Within r2SCAN, Cd₄CaAs₃ (#166) is found to have a calculated density of 6.07 g/cm^3, a cohesive energy of 2.29 eV/atom and a total DOS at the Fermi energy of 0.215 per eV per atom.
Within r2SCAN, NbBO₄ (#141) is found to have a calculated density of 5.23 g/cm^3, an E_compound − E_competing phases of -53 meV/atom and a cohesive energy of 6.80 eV/atom. When it is measured, the density is 5.27 g/cm³ (zircon type, X-ray density).
Within r2SCAN, Li₂ThC₃N₆ (#193) is found to have a calculated density of 3.96 g/cm^3 and a cohesive energy of 5.79 eV/atom.
Within r2SCAN, SbHCO (#31) is found to have a calculated density of 5.10 g/cm^3, an E_compound − E_competing phases of 774 meV/atom and a cohesive energy of 3.73 eV/atom.
CaIr2P2 (I4/mmm) was studied in r2SCAN, where its calculated density equals 10.33 g/cm^3, its cohesive energy equals 5.47 eV/atom and its total DOS at the Fermi energy equals 0.391 per eV per atom.
BiTe₂ (#164) was studied in vdW-DF3-opt2, where its calculated density equals 7.58 g/cm^3, its E_compound − E_competing phases equals 53 meV/atom and its total DOS at the Fermi energy equals 0.52 per eV per atom.
Within r2SCAN, AlAgGe (#40) is found to have a calculated density of 6.51 g/cm^3, an E_compound − E_competing phases of 298 meV/atom, a cohesive energy of 3.18 eV/atom and a total DOS at the Fermi energy of 0.37 per eV per atom.
Within r2SCAN, AuTa₂N (#187) is found to have a calculated density of 16.75 g/cm^3, an E_compound − E_competing phases of 140 meV/atom, a cohesive energy of 6.67 eV/atom and a total DOS at the Fermi energy of 0.18 per eV per atom.
Within r2SCAN, CoSiP₃ (#4) is found to have a calculated density of 4.07 g/cm^3, an E_compound − E_competing phases of 135 meV/atom and a cohesive energy of 4.20 eV/atom.
Tl₃Dy (#123) was studied in r2SCAN, where its calculated density equals 11.60 g/cm^3 and its total DOS at the Fermi energy equals 0.708 per eV per atom.
Within LDA, Tl₆Si₂O₇ (#148) is found to have a calculated density of 7.45 g/cm^3.
Within r2SCAN, mullite-type Ga₄Bi₂O₉ is found to have a calculated density of 7.14 g/cm^3, an E_compound − E_competing phases of -21 meV/atom and a cohesive energy of 4.61 eV/atom.
Within r2SCAN, SnS₈F₂ (#1) is found to have a calculated density of 2.49 g/cm^3, an E_compound − E_competing phases of 95 meV/atom and a cohesive energy of 3.19 eV/atom.
Within r2SCAN, MgZn12 (R-3) is found to have a calculated density of 7.02 g/cm^3, an E_compound − E_competing phases of 62 meV/atom, a cohesive energy of 1.47 eV/atom and a total DOS at the Fermi energy of 0.28 per eV per atom.
Na₃ScB₂O₆ (#164) was studied in r2SCAN, where its calculated density equals 2.73 g/cm^3, its E_compound − E_competing phases equals 25 meV/atom and its cohesive energy equals 5.71 eV/atom.
BaNaP (#189) was studied in r2SCAN, where its calculated density equals 3.72 g/cm^3, its E_compound − E_competing phases equals -72 meV/atom and its cohesive energy equals 3.15 eV/atom.